Calculations on a slab cut parallel to the (010) plane of Sc5HfZn6 (≈14-Å-thick layer, film plane {110} in the underlying cubic frame) with HSEsol yield a near-Fermi-level density of states (DOS, window half-width ≈ 0.2 eV) of 0.710 states/eV per atom. Calculations on Hf2WIrO8 (Cmmm) with r²SCAN yield a largest single-site spin moment (m_max) of 0.545 Bohr magnetons. With GGA-PBEsol, we obtain for the (10-11) surface of ZrTa2Ir2Ga2 (R-3m) (11.1 Å film) a WF of 4.67 eV. With PBEsol+DMFT, we obtain for Mo6CoIr (Pm-3) a maximum dynamically screened moment of a d shell in the paramagnetic state of 0.615 Bohr magnetons, an instantaneous d-shell moment (maximum over sites) of 1.771 Bohr magnetons and a quasiparticle mass renormalisation of 1.317. With HSE, we obtain for MgZnIn2Si2N6 (P1) an energy relative to the composition-weighted average of ZnInSiN3 and MgInSiN3 in their Cc forms of 0.007 meV per atom. Calculations on HfSnGe2O8 (Cmmm) with DFT-LDA (remark: doubtful: it includes the strain energy of another functional's geometry) yield an E_form of -2.47 eV/atom. Calculations on the point defect In_{Ga} in LaPdGa (P31m) (1 out of 9) with rev-vdW-DF2 (remark: doubtful: it includes the strain energy of another functional's geometry) yield a substitutional energy of 0.14 eV. Calculations on BiSbSe2Te (R3m) with r2SCAN+D3(BJ) yield an average volume per atom of 29.8 Å3/atom. Calculations on La substituting for Zr (8-fold site) in Zr3GeO8 (I-42m) (1 in 12) with r2SCAN+SOC yield a substitutional energy of 3.41 eV. Calculations on In2GaAlNP3 (Cm) with HSE (remark: doubtful: it includes the strain energy of another functional's geometry) yield an energy relative to the composition-weighted average of Ga3AlNP3 and In3AlNP3 in their R3m forms of -48.60 meV per atom. Calculations on the (001) face of TaW2 (C2/m) (6.1 Å thick) with N12 yield a WF of 3.60 eV. Calculations on the (100) face of TiRh2Al (I4/mmm) (6.2 Å thick) with r2SCAN+rVV10 yield a WF of 4.56 eV.